Calculated properties

* ordered Mg0.25Zn0.75O (P3m1), (0001) biaxial strain, ε = +0.5%: r2SCAN meta-GGA strain energy 0.408 meV atom⁻¹, mean in-plane normal stress in the tension-positive convention 1.171 GPa
* ZrCo3B2 (P6/mmm), -1% uniaxial strain along [11-20]: DFT (PBEsol) (remark: without LO-TO splitting) highest phonon wavenumber at q = 0 (without LO–TO splitting) 676 1/cm
* Sn2PbSi (Pmm2), (001) biaxial strain, ε = +1.5%: LDA (VWN) (remark: doubtful) electronic density of states near the Fermi level (within about 0.2 eV) 0.154 states/eV per atom
* silver fluoborate (Cmcm): r2SCAN meta-GGA (remark: doubtful) hole effective mass (harmonic mean over directions) 5.220 m₀
* wurtzite gallium monoarsenide (P6_3mc): PET-MAD-S 1.6+D3(BJ) (machine-learned potential) compression modulus 66 GPa [experiment: GaAs (F-43m): bulk modulus 75.4 GPa (298 K, adiabatic)]
* ordered Ge0.2Si0.8C (P3m1): GFN1-xTB (tight binding) compression modulus 197 GPa
* γ-TiCu (P4/nmm), under uniaxial strain of -2% in the [001] direction: DFT (PBE) mean transverse strain ε_trans 0.747 %
* LaNi4Au (P-6m2), in the unit cell of LaNi4Cu: optB88-vdW electronic density of states near the Fermi level (within about 0.2 eV) 0.900 states/eV per atom, spin polarization near EF -36.35 %, largest atomic spin magnetic moment 0.236 Bohr magnetons
* In2Al2PSbAs2 (C2): PET-OMAD-S (machine-learned potential) heat of formation -0.26 eV atom⁻¹
* HfNiGe2Si2 (C2), in the unit cell of TiNiGe2Si2: r2SCAN meta-GGA electronic density of states near the Fermi level (within about 0.2 eV) 0.481 states/eV per atom
* α-cristobalite-like carbon dioxide (P4_12_12): DFT (PBEsol) lowest optical-branch frequency at the BZ center (negative for an imaginary mode) 159.3 1/cm, one-third of the trace of the high-frequency dielectric tensor 3.309, long-wavelength index of refraction (isotropic average) 1.819, optical anisotropy Δn (ne − no) 0.005 [experiment: CO2 (solid, Pa-3): refractive index 1.41 (at 589 nm)]
* KLiHI (P4mm), +3% biaxial strain in (100), no Poisson relaxation: GW (G0W0@PBE) calculated band-gap energy 5.50 eV